Simulation summary

Task: estimate the rev-vdW-DF2 result for an ordered monolayer of the alcohol C8H18O (R-OH → RO* + H*, R = octyl, H* on a surface anion) on clean rutile TiO2(110) (Γ = 3.49 molecules nm⁻², 2/cell) (remark: not checked against measurements; sensitive to the slab's thickness; protons moved, so the layer isn't quite the equation's product).
Answer: reaction energy per molecule relative to the uncoated surface and gas-phase molecules (negative = favorable) -1.79 eV and monolayer formation energy per unit area from the uncoated surface and the gas (negative if favourable) -6.2 eV/nm²

Task: estimate the rev-vdW-DF2 result for an ordered monolayer of the phosphonic acid C10H6F17O3P (R-PO(OH)2 → RPO3* + H2, R = 1H,1H,2H,2H-perfluorodecyl) on pristine Ag(111) (Γ = 3.47 molecules nm⁻², 1/cell) (remark: not checked against measurements).
Answer: reaction energy per molecule relative to the uncoated surface and gas-phase molecules (negative = favorable) -0.54 eV, monolayer formation energy per unit area from the uncoated surface and the gas (negative if favourable) -1.9 eV/nm² and Φ_bare 4.76 eV

Q: What does BEEF-vdW on rev-vdW-DF2 geometries give for an ordered monolayer of the phosphonic acid C10H6F17O3P (R-PO(OH)2 → RPO3H* + H*, R = 1H,1H,2H,2H-perfluorodecyl, H* on a surface anion) on bare MgO(100) surface (Γ = 2.84 molecules nm⁻², 1/cell) (remark: not checked against measurements)?
A: The reaction energy per molecule relative to the uncoated surface and gas-phase molecules (negative = favorable) is -2.63 eV.

Task: estimate the r²SCAN+rVV10 on rev-vdW-DF2 geometries result for an ordered monolayer of the carboxylic acid C13H23F3O2 (R-COOH → RCOO* + H*, R = 12,12,12-trifluorododecyl, H* on a surface anion) on bare GaN(10-10) surface (Γ = 4.06 molecules nm⁻², 2/cell) (remark: not checked against measurements).
Answer: reaction energy per molecule relative to the uncoated surface and gas-phase molecules (negative = favorable) -4.31 eV

Q: What does BEEF-vdW on rev-vdW-DF2 geometries give for an ordered monolayer of the phosphonic acid C12H27O3P (R-PO(OH)2 → RPO3H* + H*, R = dodecyl, H* on a surface anion) on uncoated beta-Ga2O3(010) (Γ = 1.46 molecules nm⁻², 1/cell) (remark: not checked against measurements; the uncoated surface has a lower, rebuilt form; protons moved, so the layer isn't quite the equation's product)?
A: The reaction energy per molecule relative to the uncoated surface and gas-phase molecules (negative = favorable) is -4.41 eV.

Q: What does r²SCAN+rVV10 on rev-vdW-DF2 geometries give for an ordered monolayer of the thiol C11H24S (R-SH → RS* + H*, R = undecyl, H* on a surface anion) on clean wurtzite ZnO(10-10) (Γ = 2.98 molecules nm⁻², 1/cell) (remark: not checked against measurements)?
A: The reaction energy per molecule relative to the uncoated surface and gas-phase molecules (negative = favorable) is -2.92 eV.

Task: estimate the BEEF-vdW on rev-vdW-DF2 geometries result for an ordered monolayer of the carboxylic acid C13H10O2 (R-COOH → RCOO* + H*, R = biphenyl-4-yl, H* on a surface anion) on clean rutile SnO2(110) (Γ = 2.33 molecules nm⁻², 1/cell) (remark: not checked against measurements; sensitive to the slab's thickness).
Answer: reaction energy per molecule relative to the uncoated surface and gas-phase molecules (negative = favorable) -2.55 eV

Q: What does BEEF-vdW on rev-vdW-DF2 geometries give for an ordered monolayer of C6H6O (R-OH → RO* + H*, R = phenyl, H* on a surface anion) on ZrO2(001) (monoclinic, clean surface) (Γ = 2.48 molecules nm⁻², 2/cell) (remark: not checked against measurements; the surface may rebuild to a lower form)?
A: The reaction energy per molecule relative to the uncoated surface and gas-phase molecules (negative = favorable) is -1.60 eV.

Q: What does r²SCAN+rVV10 on rev-vdW-DF2 geometries give for an ordered monolayer of the thiol C11H22S (R-SH → RS* + ½ H2, R = undec-10-enyl) on bare RuAl(110) surface (Γ = 5.32 molecules nm⁻², 2/cell) (remark: not checked against measurements; r2SCAN+rVV10's magnetism here may be an artefact)?
A: The reaction energy per molecule relative to the uncoated surface and gas-phase molecules (negative = favorable) is -2.93 eV and the Φ_bare is 4.81 eV.

Task: estimate the rev-vdW-DF2 result for an ordered monolayer of the thiol C18H38S (R-SH → RS* + H*, R = octadecyl, H* on a surface anion) on bare α-Al2O3(0001) (3.41 molecules per nm², 2 per cell) (remark: not checked against measurements).
Answer: reaction energy per molecule relative to the uncoated surface and gas-phase molecules (negative = favorable) -2.88 eV and monolayer formation energy per unit area from the uncoated surface and the gas (negative if favourable) -9.8 eV/nm²

Q: What does rev-vdW-DF2 give for an ordered monolayer of the phosphonic acid C4H11O3P (R-PO(OH)2 → RPO3* + H2, R = butyl) on pristine Rh(111) (Γ = 3.22 molecules nm⁻², 1/cell) (remark: not checked against measurements)?
A: The reaction energy per molecule relative to the uncoated surface and gas-phase molecules (negative = favorable) is -1.13 eV, the monolayer formation energy per unit area from the uncoated surface and the gas (negative if favourable) is -3.7 eV/nm² and the Φ_bare is 5.46 eV.

Task: estimate the rev-vdW-DF2 result for an ordered monolayer of the thiol C12H10S (R-SH → RS* + H*, R = biphenyl-4-yl, H* on a surface anion) on bare AlN(10-10) surface (Γ = 3.24 molecules nm⁻², 1/cell) (remark: not checked against measurements).
Answer: reaction energy per molecule relative to the uncoated surface and gas-phase molecules (negative = favorable) -3.75 eV and monolayer formation energy per unit area from the uncoated surface and the gas (negative if favourable) -12.1 eV/nm²

Task: estimate the rev-vdW-DF2 result for an ordered monolayer of the amine C8H19N (R-NH2 → RNH2*, R = octyl) on clean rutile GeO2(110) (Γ = 2.8 molecules nm⁻², 1/cell) (remark: not checked against measurements; sensitive to the slab's thickness).
Answer: reaction energy per molecule relative to the uncoated surface and gas-phase molecules (negative = favorable) -2.41 eV and monolayer formation energy per unit area from the uncoated surface and the gas (negative if favourable) -6.7 eV/nm²

Task: estimate the r²SCAN+rVV10 on rev-vdW-DF2 geometries result for an ordered monolayer of the phosphonic acid C7H9O3P (R-PO(OH)2 → RPO3H* + ½ H2, R = benzyl) on pristine Ta(110) (Γ = 5.21 molecules nm⁻², 2/cell) (remark: not checked against measurements).
Answer: reaction energy per molecule relative to the uncoated surface and gas-phase molecules (negative = favorable) -3.17 eV and Φ_bare 5.00 eV

Q: What does r²SCAN+rVV10 on rev-vdW-DF2 geometries give for an ordered monolayer of the carboxylic acid C8H8O2 (R-COOH → RCOO* + ½ H2, R = benzyl) on pristine Pt(111) (Γ = 4.28 molecules nm⁻², 2/cell) (remark: not checked against measurements)?
A: The reaction energy per molecule relative to the uncoated surface and gas-phase molecules (negative = favorable) is -0.90 eV and the Φ_bare is 5.83 eV.

Task: estimate the BEEF-vdW on rev-vdW-DF2 geometries result for an ordered monolayer of the phosphonic acid C8H19O3P (R-PO(OH)2 → RPO3* + H2, R = octyl) on pristine Al(111) (Γ = 4.15 molecules nm⁻², 2/cell) (remark: not checked against measurements; a thicker slab binds a little more weakly).
Answer: reaction energy per molecule relative to the uncoated surface and gas-phase molecules (negative = favorable) -3.50 eV